Computed values

When Cr2FeS2Se2 in C2/m, #12 (+1.6% (001) biaxial strain) is calculated with GGA-PBE, the magnetic moment per atom is 0.29 μB/atom.